Cd2Ag2AsPO8 in Amm2 by DFT (LDA) -> mean electron effective mass 0.31 m_e
monoclinic MgZnCl4 in C2/m, monoclinic, isolated sheet, 2-layer by PBE+D3(BJ) -> mean electron effective mass 0.45 m_e
monoclinic ZrSnSSe3 in Cm, monoclinic, isolated sheet, 1 layer thick by PBE+D3(BJ) -> mean electron effective mass 0.58 m_e
trigonal InGa2Al3P6 in P31m, trigonal by DFT-PBE (remark: doubtful) -> mean electron effective mass 0.31 m_e
triclinic SnSiGeO6 in P1, triclinic by DFT-r2SCAN -> mean electron effective mass 0.48 m_e
MgZnSe2 in P3m1 by PBE+D4 -> mean electron effective mass 0.13 m_e
rhombohedral CdCl2 in R-3m, rhombohedral, isolated sheet, 2-layer by r2SCAN+D3(BJ) -> mean electron effective mass 0.41 m_e
Zn6Te3S2Se in P-4m2 by DFT-PBEsol -> mean electron effective mass 0.11 m_e